First-principles data

Ni2Se3 (space group P-31c) by r2SCAN+rVV10 => largest atomic moment 0.64 μB, magnetisation 0.04 T, size of the spin polarisation at Fermi level 56 %
ordered Hf0.75Zr0.25S2 (space group R-3m) by r2SCAN+rVV10 => magnetic moment 0.00 μB per atom
YMgAl (space group P-62m) by DFT (r2SCAN) => shear modulus 48 GPa, Young's modulus 114 GPa
Al2O3 (space group Pna21), (010) surface by DFT (r2SCAN) => surface energy 1.92 J/m²; vs experimental value: Al2O3 (phase not stated): mean surface energy = 0.905 J/m² (polycrystal)
ordered Sr0.75Ca0.25O (space group Pm-3m) by r2SCAN (on a learned potential's structures, which DFT didn't relax again where its forces were small, with any size correction from that potential's own relaxations) => migration barrier for interstitial Cu along the easiest path 0.7 eV
LiMg2AlTeSe3 (space group R-3m) by r2SCAN+rVV10 => bulk modulus 40 GPa
(11-20) ZnTe surface (space group P6_3mc), slab: large by the study of adsorption in HSE06 (starting from r2SCAN+rVV10's structures) => adsorption energy of CO by HSE06 -0.19 eV
ScAg3Hg2 (space group Amm2) by DFT (r2SCAN) => density 11.09 g/cm³, cohesive energy 2.40 eV/atom, states at Fermi level 0.48 per eV per atom
ordered As4Se0.5S2.5 (space group P1) by r2SCAN+rVV10 => density 3.69 g/cm³, energy above competing phases 23 meV/atom, cohesive energy 3.15 eV/atom
RbInO2 (space group Pbca) by DFT (r2SCAN) => magnetic moment 0.00 μB per atom
Ca13Cd4O17 (space group P4/mmm) by LAK => magnetic moment 0.00 μB per atom
BaPd2Hg2 (space group I4/mmm) by DFT (r2SCAN) => shear modulus 15 GPa, Young's modulus 42 GPa
Mn4NiSn4 (space group P4/mcc) by DFT (r2SCAN) => magnetic moment 0.00 μB per atom
UO2(SeO4) (space group P-1) by r2SCAN+D4 => density 5.14 g/cm³
Sc2ZrTi2N5 (space group R-3m) by DFT (r2SCAN) => magnetic moment 0.00 μB per atom
Cs2Mg3Te4 (space group Ibam) by hybrid DFT (HSE06) => calculated least direct gap 3.40 eV
Ca8W7TeO32 (space group P-4), neutral O vacancy, O-rich by DFT (r2SCAN) => formation energy 1.31 eV
(102) AgCu2Se2 surface (space group P-42_1m) by DFT (r2SCAN) => surface energy 0.36 J/m²
B2 ScCu by DFT (r2SCAN) => density 5.32 g/cm³, energy above competing phases -36 meV/atom, cohesive energy 4.23 eV/atom, states at Fermi level 0.62 per eV per atom
PbLa3Sb4Se4S8 (space group P1), (100) surface by r2SCAN+rVV10 => surface energy 0.43 J/m²
(21-1) Cu2ScO4 surface (space group C2/c) by r2SCAN+U => surface energy 1.20 J/m²
Sc5Se6S2 (space group P4_332) by r2SCAN+rVV10 => bulk modulus 49 GPa
Y6Ni16Ge7 (space group Fm-3m) by DFT (r2SCAN) => formation energy -0.55 eV per atom
Ti2Nb21S43 (space group R3) by r2SCAN+rVV10 => formation energy -1.27 eV per atom
LiMg4RhF12 (space group I41md), (116) surface by DFT (r2SCAN) (remark: may be polar) => surface energy 0.94 J/m²
(100) BaSi2O2N2 surface (space group Pbcn) by DFT (r2SCAN) => semilocal ionisation energy 2.56 eV, semilocal electron affinity -0.96 eV
Hf2NbC3 (space group P-3m1), (10-12) surface by DFT (r2SCAN) => surface energy 1.69 J/m²
(0001) Ti3SiC2 surface (space group P6_3/mmc) by DFT (r2SCAN) => surface energy 2.67 J/m²
Dy2Ni4H (space group Imm2) by DFT (r2SCAN) => volume 13.3 Å³ per atom
Ba3V6O17(O2) (space group P1) by DFT (r2SCAN) => formation energy -2.70 eV per atom
Ni5PtO8 (space group P4_332) by DFT (r2SCAN) => volume 10.1 Å³ per atom
OsTeS (space group P213) by r2SCANh => formation energy -0.29 eV per atom